First-principles data

Hg₆S₅Se [C2/m, monoclinic]
functional: HSE06
calculated band gap: 0.00 eV

Li₂H₄O₂BrI [Pmm2, orthorhombic], [001] axis strained uniaxially by -1%
functional: GW (G0W0 from r²SCAN)
calculated band gap: 6.58 eV

BaCaSr₄In₂O₂ [I4/mmm, tetragonal]
functional: HSE06
calculated band gap: 0.00 eV

LiIrTe₂ [R3̄m, rhombohedral]
functional: GGA-PBEsol
calculated band gap: 0.33 eV

Cu2MgGeSSe3 [Cm], at 2 GPa
functional: GGA-PBEsol
calculated band gap: 0.36 eV

eta-AuSn₄ [Ccce, orthorhombic], uniaxial ε_[001] = +1.6%, ε_⊥ = 0
functional: MS0
calculated band gap: 0.00 eV

LaY₂Cd [Pmm2, orthorhombic], in the LaY₂In lattice
functional: HSE06
calculated band gap: 0.00 eV

Sn₃TeSe₅ [R3, rhombohedral], (0001) biaxial strain, ε_∥ = +1.5%, ε_⊥ = 0
functional: DD-r²SCANH
calculated band gap: 0.98 eV

HfZrH₄ [P4/mmm, tetragonal]
functional: HSE06
calculated band gap: 0.00 eV

BeAg2SnSe4 [I-42m]
functional: HSE06
calculated band gap: 0.75 eV

Li₂ThGeSe₄ [P2/m, monoclinic]
functional: r²SCAN
calculated band gap: 1.33 eV

Ta₄W₂Ru₃ [P3̄m1, trigonal]
functional: HSE06
calculated band gap: 0.00 eV